DFT results

Calculations on an unsupported (101) nanosheet comprising 6 cationic layers of t-HfO<sub>2</sub> (P42/nmc) (indexed on a 3.6 × 3.6 × 5.2 Å cell, bare, doped with 2 N for O and 1 O vacancy per 45 Å² cell, dopants in the outermost cation layer) with r²SCAN on r²SCAN+rVV10 geometries (remark: not checked against measurements; the doped film is only metastable) yield a solution energy (taking up NH3 and giving off H2O) of 2.592 eV per N and a change on doping in the vacuum-level step (face near the dopants minus far face) of 0.30 eV.
With r²SCAN+rVV10, we obtain for an unsupported (101) nanosheet comprising 6 cationic layers of t-Hf<sub>0.5</sub>Zr<sub>0.5</sub>O<sub>2</sub> (P42/nmc) (indexed on a 3.6 × 3.6 × 5.2 Å cell, Hf and Zr in alternate planes, bare, doped with 2 N for O and 1 O vacancy per 45 Å² cell, dopants in the middle layers) (remark: not checked against measurements; the doped film is only metastable) a solution energy (taking up NH3 and giving off H2O) of 3.003 eV per N and a magnitude of the change on doping in the vacuum-level step of 0.51 eV.